GGA-PBEsol predicts that tetragonal (P42/nmc) Hf0.5Zr0.5O2 with Mg on 3.12% of the cation sites and compensating vacancies on 1.56% of the O sites (clamped to the polar phase's (001) plane at +1% biaxial strain, in its own lowest orientation, one quasi-random Zr16Hf15MgO63 cell) (remark: not checked against measurements; the tetragonal cell is distorted, and is tetragonal only on average) has a pseudocubic short-axis length of 5.042 angstrom, a b_pc (a_pc ≤ b_pc ≤ c_pc) of 5.083 angstrom and a longest pseudocubic lattice constant of 5.286 angstrom.
r²SCAN predicts that lithium metatantalate (space group R3c, No. 161) (LiNbO3 prototype, uniaxial deformation normal to the (11-20) plane, zero transverse strain) has a σ_true at 12% tensile strain of 12.8 GPa, a σ_true at 15% tensile strain of 12.6 GPa and a σ_true at 18% tensile strain of 12.0 GPa.
CCSD(T)//ωB97X-D3(BJ) predicts that the gas-phase oxidative-addition pathway from Pt(CH2CHCH2)2 + H2 to PtH2(CH2CHCH2)2 (remark: the same calculation in ωB97M-V missed its lab check on transition metals' reaction enthalpies) has a Δ_rH(298 K) of 29.8 kJ mol⁻¹.
r2SCAN+rVV10 predicts that GeH4 on fluorinated monoclinic HfO2(-111) with 18.3 F/nm² (non-dissociative adsorption, θ = 0.76 nm⁻²) (remark: the surface is metastable, as it has a lower form) has a total Bader charge summed over the adsorbate atoms, net of nuclear charge of 0.08 e and a ΔE_vac on adsorption of -0.40 eV.
r2SCAN with semicore states predicts that an In atom (bonded to 5 O at 2.07 to 2.23 Å) in low-density non-crystalline InGaZnO4 (mass density 4.75 g/cm³) (defect-free quenched configuration #5) (remark: such values missed their lab check, which had only other elements; a learned potential made the glass) has a nuclear quadrupole interaction constant C_Q(¹¹⁵In) of 461 MHz.
PBEsol ΔSCF on r2SCAN+rVV10 geometries predicts that a C atom (in C12H34N4Zr; bonded to 2 H, N and C; one of 4 alike) of reacted Zr(NEtMe)4 (turned into C12H34N4Zr (with H2 from the slab, on O)) on amorphous SiO2 with a surface OH density of 4.1 nm⁻² (surface coverage 0.69 nm⁻²) (remark: its lab check passed, but had no case like this; one small patch, and a learned potential made the glass; the surface is metastable, as it has a lower form; other products may be lower) has a C 1s BE (vs. E_vac of the adsorbate-free surface, one-point calibration to experiment) of 291.43 eV.
r2SCAN+rVV10 gives the reaction SiH3(g) + H* → SiH4(g) (abstraction by a radical) at a surface Si atom at a step's edge on stepped H-terminated 4H-SiC(000-1) surface with bilayer-high steps (2.62 nm² supercell) a transition-state interatomic distance of the Si–H bond made in the reaction of 1.74 angstrom, a d(Si–H) at the TS (bond cleaved) of 1.82 angstrom and a minimum possible magnitude of the imaginary frequency at the saddle point of 785 cm-1.
CCSD(T)//ωB97X-D3(BJ) gives the gas-phase dissociation GaMe(SiMe3) → Ga(SiMe3) + CH3 (remark: not checked against measurements) a bond dissociation energy (BDE) at 0 K of 1.77 eV.
optB88-vdW on rev-vdW-DF2 geometries predicts that an ordered monolayer of the amine C4H11N (R-NH2 → RNH2*, R = butyl) on pristine Cu2O(111) (molecular coverage 4.84 nm⁻², 3 per periodic cell) (remark: not checked against measurements; a non-stoichiometric surface may be more stable; not every molecule is bonded to the surface; includes a rearrangement of the surface) has an average reaction energy per adsorbate (uncoated surface and gas as reference, negative = favourable) of -1.73 eV.
r2SCAN+rVV10 predicts that K/InSe monolayer with one upper-face Se monovacancy (one K atom, no substrate) (remark: this method missed its lab check) has a binding strength at the deepest site, measured from the isolated atom (positive if bound) of 2.50 eV, a transition-state energy for penetration relative to the free atom of 0.85 eV, an energy of the K atom at its global minimum site, bulk K as reference of -1.58 eV, a saddle-point energy for K permeation through the sheet, relative to bulk K of 1.77 eV, a ΔE_min (ref. adatom on pristine sheet) of -0.83 eV and an energy of the penetration transition state referenced to the adatom on the pristine sheet of 2.52 eV.
CCSD(T)//ωB97X-D3(BJ) predicts that the gas-phase dissociative electron attachment e⁻ + GaMe2(OSiH3) → GaMe2⁻ + SiH3O (remark: not checked against measurements) has a 0 K thermochemical threshold energy of 4.03 eV.
CCSD(T)//ωB97X-D3(BJ) gives dissociative electron ionisation of an isolated TiI4 molecule giving neutral TiI3, I⁺ and 2 outgoing electrons (remark: not checked against measurements; some of this molecule's thresholds have a large triples correction; includes a large, rough spin-orbit shift) a 0 K thermochemical threshold energy of 12.87 eV.
optB88-vdW//rev-vdW-DF2 gives cyclo[C(CH2CH3)(O)CHCHCHCHCH](ads) → CH3CH2C(O)CHCHCHCHCH(ads) on Mo(110) (remark: not checked against measurements) a reaction energy at infinite separation of the adsorbed species of -0.41 eV.
transition-state theory on rev-vdW-DF2//r2SCAN+rVV10 predicts that the reaction O-H* + Hf(MeCp)2Me(OMe) → O-Hf(MeCp)2Me* + MeOH (Hf(MeCp)2Me(OMe) = methoxo(methyl)bis(methylcyclopentadienyl)hafnium) on amorphous MoO3 with 4.1 OH per nm² (a model of molybdenum's native oxide) (1.46 nm² cell, gas at 10 Pa) (remark: this method missed its lab check on sticking probabilities; a lower, reacted state exists; an upper limit; from a constrained structure, not a true saddle; one patch of a glass that a learned potential made; with estimated vibrations) has a log10 of the reactive sticking coefficient at 250 °C of -1.0.
r²SCAN predicts that a Zn atom (bonded to 4 O; 2.68 Å from the defect) at an O vacancy holding one H (charge +1; as H on metal; the missing O was bonded to 1 In and 3 Zn; nearest metals Zn at 1.7 Å, In at 2.1 Å, Zn at 2.2 Å, Zn at 2.5 Å and Zn at 3.1 Å) in amorphous In-Zn oxide (In:Zn = 1:3) (remark: not checked against measurements; a learned potential made the glass; without the cell's charged background, about 0.2 eV higher per unit of positive charge; with the core hole its sign may differ) has a Zn 1s binding energy shift in the initial-state approximation, relative to the Zn mean in the pristine film of 0.37 eV and a Zn 1s binding energy shift without final-state effects, relative to the same atom in the absence of the defect of 0.02 eV.
transition-state theory on r2SCAN+rVV10 predicts that a single Ru adatom on the Cu_0.75Ga_0.25 top layer of Cu(100) (remark: not checked against measurements; the added element's arrangement is assumed) has a hopping rate per path in the easiest direction at 25 °C of 0.0053 s⁻¹, a hopping rate per path in the easiest direction at 100 °C of 5.0 s⁻¹, a hopping rate per path in the easiest direction at 250 °C of 13000 s⁻¹ and a hopping rate per path in the easiest direction at 400 °C of 970000 s⁻¹.